iron adatom on rhodium (110)
functional: transition-state theory on RPBE with PBEsol's prefactor
remark: the same calculation in r2SCAN+rVV10 missed its lab check on barriers; the prefactor is assumed, and may be tenfold off
Γex per path for adatom exchange with a surface atom at 25 °C: 8.8 s⁻¹
Γex per path for adatom exchange with a surface atom at 100 °C: 1800 s⁻¹
Γex per path for adatom exchange with a surface atom at 250 °C: 750000 s⁻¹
Γex per path for adatom exchange with a surface atom at 400 °C: 2.1e+07 s⁻¹

diamond cubic Si in Fd-3m, S on Si's site next to interstitial Ni, in its lowest form at each charge
functional: DFT-HSE06
formation energy change ΔE_form at the VBM for defect charge +1 and a -1.5% hydrostatic change in cell volume: 61 meV
formation energy change ΔE_form at the VBM for defect charge +1 and a +1.5% hydrostatic change in cell volume: -65 meV
change in defect formation energy at -2% biaxial strain in the (001) plane, most favorable orientation, charge state +1, Fermi level at the VBM: 78 meV
change in defect formation energy at +2% biaxial strain in the (001) plane, most favorable orientation, charge state +1, Fermi level at the VBM: -29 meV
formation energy at -1% strain under [110] uniaxial stress relative to the unstrained crystal, charge state +1, energetically most favourable orientation, Fermi level at the valence band maximum: 58 meV
formation energy at +1% strain under [110] uniaxial stress relative to the unstrained crystal, charge state +1, energetically most favourable orientation, Fermi level at the valence band maximum: -54 meV

aqueous cleavage of the Ge-O bond of GeH(GeH3)2-OH (a cluster model of germanium) by acid hydrolysis with H3O⁺, extra explicit waters: 3, etchant: 1 M, mechanism: associative
functional: ωB97M-V/SMD//B3LYP-D4
remark: this method missed its lab check
relative electronic energy of the pre-reactive complex (separated reactants set to zero): -49.8 kJ mol⁻¹
adduct-intermediate electronic energy measured from the reactants at infinite separation: -47.4 kJ mol⁻¹
ΔE_elec of the product complex vs. separated reactants: -49.7 kJ mol⁻¹

the reaction Ta(N(CH3)2)5(NH3)* → Ta(N(CH3)2)4(NH3)* + N(CH3)2* on N-terminated ε-TaN(10-11)
functional: harmonic transition-state theory on RPBE//rev-vdW-DF2
base-10 logarithm of the forward reaction rate constant in s⁻¹ at 200 °C: 13.0
base-10 logarithm of the forward reaction rate constant in s⁻¹ at 300 °C: 13.1
base-10 logarithm of the forward reaction rate constant in s⁻¹ at 400 °C: 13.1
log10 of the backward rate constant in site⁻¹ s⁻¹ at 300 °C and unit coverages: -2.5

O-vacancy defect near the HfO2(100) (orthorhombic)/SiO2 (amorphous) interface, 3.0 Å into the orthorhombic HfO2 from interface 1, total charge 0, reaction: among the atoms of the O vacancy + H2, a step that breaks Hf-H and forms Hf-H and Hf-H
functional: r2SCAN+rVV10
remark: one path at one site in one model; a more direct path may be much lower; the start was held apart, and is no minimum; a doubtful saddle; no saddle lies above both ends; not checked against measurements
forward energy barrier: 0.00 eV

reaction Cu(cyclo[CCHCHCHCH])* → Cu* + cyclo[CCHCHCHCH]* on Al/Cu-terminated η2-CuAl(001) (axes b < c < a)
functional: harmonic transition-state theory on optB88-vdW//rev-vdW-DF2
remark: the same calculation in rev-vdW-DF2 missed its lab check on barriers
base-10 logarithm of the forward reaction rate constant in s⁻¹ at 200 °C: 8.9
base-10 logarithm of the forward reaction rate constant in s⁻¹ at 300 °C: 9.6
base-10 logarithm of the forward reaction rate constant in s⁻¹ at 400 °C: 10.0
log10 of the backward rate constant in site⁻¹ s⁻¹ at 300 °C and unit coverages: 8.3

Ni(acac)2 adsorbed on Al/Ni-terminated NiAl(110) precovered with 7.3 CH3 per nm², 1.64 nm² cell, acac: acetylacetonate
functional: rev-vdW-DF2
remark: a rough estimate, and no saddle
E_pen through the adlayer (relative to the gas phase): 0.18 eV

iridium silicide IrSi in Pnma, No. 62, indium impurity atoms dissolved, chemical potentials bounded by the elemental phases or spontaneous vacancy formation, competing compounds not considered
functional: PBEsol on r2SCAN geometries
remark: the same calculation in r2SCAN missed its lab check; this route is in doubt
equilibrium activation energy Q for diffusion via Si vacancies in the Ir-rich limit, measured from its lowest-energy site: 3.36 eV
activation energy for Si-vacancy-mediated diffusion at equilibrium under Si-rich conditions, referenced to the most stable site: 6.36 eV

reaction Ir(CH2CHCH2)(CO)3* + O* → Ir(CH2CHCH)(CO)3* + OH* on Ir(211) precovered with 7.7 O per nm², surface cell area 1.82 nm²
functional: harmonic transition-state theory on rev-vdW-DF2
remark: this method missed its lab check on clean surfaces' barriers; an adsorbed state may be short-lived; it may split as it lands; only an estimate, as no saddle converged; may be too fast, as any rise to the separated fragments isn't counted
log10 of the forward rate constant in s⁻¹ at 200 °C, per site at unit coverages: 3.1
log10 of the forward rate constant in s⁻¹ at 300 °C, per site at unit coverages: 4.8
log10 of the forward rate constant in s⁻¹ at 400 °C, per site at unit coverages: 6.0

initially clean Ag(111) after adsorption of 10.4 H atoms per nm², reaction 1/2 H2(g) → H(surface), 0.86 nm² surface cell
functional: r2SCAN+rVV10
remark: this method missed its lab check
mean energy of reaction for building up this coverage from zero: 0.10 eV
interval-averaged reaction energy (coverage from 7.0/nm² to the current coverage): 0.14 eV

decomposition of surface-bound RuOF4 to surface-bound RuOF3 and F on Ru(0001) with 23.6 coadsorbed B atoms per nm², surface cell area 1.02 nm²
functional: harmonic transition-state theory on rev-vdW-DF2
remark: this method missed its lab check on clean surfaces' barriers; the layer has a lower arrangement that the search missed; the search may have missed a lower arrangement of the layer; may be too fast, as any rise to the separated fragments isn't counted
reactive sticking coefficient at 300 °C (log10): 0.0

amorphous In-Ga-Zn-O (In:Ga:Zn = 1:3:6), O atom (bonded to 1 In and 3 Zn; 2.56 Å from the defect) at an O vacancy (charge +2; the missing O was bonded to 1 Ga and 3 Zn; nearest metals Zn at 2.3 Å, Zn at 2.5 Å, Zn at 2.6 Å, Ga at 2.8 Å and Zn at 3.2 Å)
functional: DFT-r2SCAN
remark: not checked against measurements; a learned potential made the glass; includes a lasting rearrangement of the glass; without the cell's charged background, about 0.2 eV higher per unit of positive charge; with the core hole its sign may differ
initial-state chemical shift of the O 1s binding energy from its mean in the defect-free film: 0.23 eV
O 1s binding energy shift without final-state effects, relative to the same atom in the absence of the defect: 0.45 eV

SiHMe3 adsorbed on bare Cu2O(111), coverage 0.81 per nm², intact
functional: ωB97M-V//r2SCAN+rVV10
remark: not checked against measurements; at best metastable, as a reacted form is lower in r2SCAN+rVV10
adsorption energy E_ads (negative = exothermic): -1.21 eV

surface reaction SiHCl3(ads) → SiHCl2(ads) + Cl(ads) on Co/Si-terminated CoSi(100) initially covered with PF3 at 4.3 per nm², surface cell area 1.17 nm²
functional: r2SCAN+rVV10//rev-vdW-DF2
remark: not checked against measurements; an adsorbed state may be short-lived; the slab's lower magnetic state isn't used
energy change of the surface reaction, each species adsorbed on its own: -0.59 eV

reaction MoOCl4(g) + 7 SiHCl3(g) → MoSi2(cr) + 4 SiCl4(g) + SiCl3OH(g) + 6 HCl(g)
functional: ωB97M(2) with measured sublimation enthalpies and rev-vdW-DF2's formation energy of the solid
remark: the same calculation in ωB97M-V missed its lab check
heat of reaction at 298 K (ΔH): -1.38 eV

zinc-blende GaP in F-43m, No. 216, Cd-Cd pair (Cd(Ga)–Cd(Ga)), charge -1, spin 1/2, about C2v symmetry, nucleus: P with 4 Ga at 2.36 to 2.37 Å, 7.72 Å from the atom with the most spin, mean of 2 alike
functional: DFT-HSE06
net unpaired spin inside the atomic Voronoi polyhedron: 0.026 electrons
Ns↑ − Ns↓ in the atom's PAW sphere: 0.001 electrons
integrated p spin density inside the atomic PAW sphere: 0.017 electrons

interstitial H near the interface of non-crystalline Al2O3 on β-Ga2O3(-201), 4.7 Å into the amorphous Al2O3 from interface 1, bonded to 1 O at charge +1, bonded to 2 Al at charge -1, Fermi level at the VBM of β-Ga2O3, against H2 molecules
functional: DFT-HSE06
remark: one site in one model; not checked against measurements
ΔHf (q = 0): 2.79 eV
ΔHf (q = -1): 6.19 eV

hydrogen interstitial (H_i) in amorphous In-Ge oxide with In:Ge = 5:1, 155-atom supercell, sample 1
functional: r2SCAN + transition-state theory
remark: a learned potential made the glass; not checked against measurements
ratio of proton to deuteron diffusion coefficients at 100 °C: 1.7
ratio of proton to deuteron diffusion coefficients at 200 °C: 1.4
ratio of proton to deuteron diffusion coefficients at 300 °C: 1.3
ratio of proton to deuteron diffusion coefficients at 400 °C: 1.2

amorphous In-Ga-Zn-O (In:Ga:Zn = 1:2:1), In atom (bonded to 7 O at 2.13 to 2.59 Å), defect-free, melt-quenched sample 5
functional: HSE06 on r2SCAN geometries
remark: such values missed their lab check, which had only other elements; a learned potential made the glass; the sign means little, as η is near 1
nuclear quadrupole interaction constant C_Q(¹¹⁵In): -209 MHz

ordered Mg0.5Zn0.5O in Pmc21, No. 26, Pd atom occupying a Mg lattice site (Pd(Mg)), chemically ordered alloy
functional: DFT-HSE06
dNN(Pd–O) at q = -1: 2.09 Å
off-centre displacement of the Pd atom at charge -1: 0.55 Å

amorphous In-Ga-Zn-O (In:Ga:Zn = 2:1:2), O atom (bonded to 2 In and 1 Zn; 3.30 Å from the defect) at an O vacancy holding two H (charge 0; as two H on metals; the missing O was bonded to 1 In, 1 Ga and 1 Zn; nearest metals Ga at 1.7 Å, Zn at 2.1 Å, In at 2.2 Å, Zn at 3.4 Å and Ga at 3.5 Å)
functional: LAK on r2SCAN geometries
remark: such values missed their lab check; a learned potential made the glass
electric quadrupole coupling constant C_Q of the O-17 nucleus: 2.78 MHz

vapor-phase conversion of RhCl3 into RhH(PH2)Cl3 via PH3 oxidative addition
functional: transition-state theory with Eckart tunneling on PW6B95-D3(BJ)//ωB97X-D3(BJ)
remark: the same calculation in ωB97M-V missed its lab check on rates; a ground state's spin is unsure; spin-contaminated; a lower saddle may exist; overstated, as the saddle lies below the reactants; may be far slower at low pressure; the pair may be trapped as a complex
log10 k at 100 °C (high-pressure limit, k in cm³ molecule⁻¹ s⁻¹): -10.4
log10 k at 200 °C (high-pressure limit, k in cm³ molecule⁻¹ s⁻¹): -11.0
log10 k at 300 °C (high-pressure limit, k in cm³ molecule⁻¹ s⁻¹): -11.4
log10 k at 400 °C (high-pressure limit, k in cm³ molecule⁻¹ s⁻¹): -11.6

Si0.5Ge0.5(100)-p(2×2) (clean, asymmetric-dimer model), surface Si atom (bonded to Si and Ge, and to O of the adsorbate; 0.7 Å below the adsorbate-free surface's top heavy atom) beside adsorbed atomic O, surface coverage 0.82 nm⁻²
functional: r2SCAN ΔSCF on r2SCAN+rVV10 geometries
remark: one random arrangement of the alloy; a bond of the surface opens; less sure, as electrons probably drifted into a level that the hole pulls down
Si 2p3/2 binding energy (referenced to the vacuum level of the adsorbate-free surface, calibrated to one measured line): 105.31 eV
Si 2p3/2 binding energy shift relative to the substrate peak: 1.10 eV
final-state (screening) contribution to the Si 2p3/2 binding energy shift from the substrate line: 0.13 eV

amorphous InGaZnO4 bearing 6.9 OH groups per square nanometer, C atom (bonded to N and 3 C; C-N 1.47 Å, C-C 1.53 Å) of intact adsorbed SiH2(NHtBu)2, surface coverage 0.43 nm⁻²
functional: r2SCAN ΔSCF on r2SCAN+rVV10 geometries
remark: its lab check passed, but had no case like this; one small patch, and a learned potential made the glass; the surface is metastable, as it has a lower form; a bond of the surface opens
C 1s binding energy (referenced to the vacuum level of the adsorbate-free surface, calibrated to one measured line): 290.53 eV

AlCl3 adsorbed on Al/Rh-terminated RhAl(110) precovered with 5.9 Cl per nm², 1.01 nm² cell
functional: optB88-vdW//rev-vdW-DF2
remark: the same calculation in rev-vdW-DF2 missed its lab check on clean surfaces; an adsorbed state may be short-lived; it may split as it lands
coverage-induced change in adsorption energy from the clean surface (positive if weaker): 0.82 eV

amorphous In-Ga-Zn-O (In:Ga:Zn = 4:1:1), Zn atom (bonded to 4 O at 1.84 to 2.05 Å), defect-free, melt-quenched sample 6
functional: HSE06 on r2SCAN geometries
remark: such values missed their lab check; a learned potential made the glass
zinc-67 quadrupolar coupling C_Q: -30.0 MHz

α-cristobalite SiO2(101) with 4.9 single silanols per nm², C atom (in C6H17N3Zr; bonded to 2 H, N and Zr) of the adsorbed product of the step O-Zr(NMe2)3* + O → O-Zr(NMe2)2(NMeCH2)* + OH (earlier: Zr(NMe2)4 binds at O-H and loses NMe2 as HNMe2), coverage 0.61 per nm²
functional: r2SCAN ΔSCF on r2SCAN+rVV10 geometries
remark: its lab check passed, but had no case like this; the product may have lower forms; less sure, as electrons probably drifted into a level that the hole pulls down
C 1s binding energy (referenced to the vacuum level of the adsorbate-free surface, calibrated to one measured line): 289.67 eV

tungsten carbide WC in P-6m2, No. 187, Au atom occupying a W lattice site (Au(W)), chemical potentials bounded by the elemental phases or spontaneous vacancy formation, competing compounds not considered
functional: DFT-r2SCAN
remark: not checked against measurements
dissolution energy of Au from bulk Au (W-rich): 5.62 eV
dissolution energy of Au from bulk Au (C-rich): 5.16 eV

amorphous In-Zn-O with In:Zn = 5:1, O atom (bonded to 3 In; 3.09 Å from the defect) at interstitial H (charge -1; as H on metal; nearest metals Zn at 1.7 Å, In at 2.2 Å, In at 2.4 Å, Zn at 3.1 Å and In at 3.1 Å)
functional: LAK on r2SCAN geometries
remark: such values missed their lab check; a learned potential made the glass; usually not the lowest form at this charge; includes a lasting rearrangement of the glass
electric quadrupole coupling constant C_Q of the O-17 nucleus: 4.18 MHz

diffusion of the interstitial N along the coincidence interface of tetragonal MoSi2(110) with N-terminated WC-type TaN(0001), lattices matched 4:9 by surface cells, in-plane rotation 0.1°, TaN lattice strained to fit by 2.8% and 2.5%
functional: DFT-PBEsol
remark: the same calculation in r2SCAN missed its lab check; an idealized interface; some host atoms leave their sites in the lowest form
segregation energy relative to the same defect in bulk MoSi2 (negative = favourable): -3.32 eV

SnSSe (Se-Sn-S from the bottom) on GaSe bilayer in AbbA CaB stacking, anion positions in capital letters, lowest plane first, strained to remove the lattice mismatch
functional: optB86b-vdW
remark: not checked against measurements
electrostatic potential offset between vacuum plateaus (top minus bottom): -356.8 mV
interlayer shear frequency ωS in the rigid-layer model: 14.4 cm^-1
interlayer breathing mode frequency in the rigid-layer approximation: 26.1 cm^-1

amorphous Ga-Zn-O with Ga:Zn = 1:1, Zn atom (bonded to 4 O and 1 H; to 4 O without the defect; 1.79 Å from the defect) at interstitial H (charge -1; as H on metal; nearest metals Zn at 1.6 Å, Zn at 1.8 Å, Ga at 3.1 Å, Ga at 3.1 Å and Zn at 3.3 Å)
functional: DFT-r2SCAN
remark: not checked against measurements; a learned potential made the glass; usually not the lowest form at this charge; without the cell's charged background, about 0.2 eV higher per unit of positive charge; with the core hole its sign may differ
initial-state chemical shift of the Zn 1s binding energy from its mean in the defect-free film: -0.14 eV
Zn 1s binding energy shift without final-state effects, relative to the same atom in the absence of the defect: 0.09 eV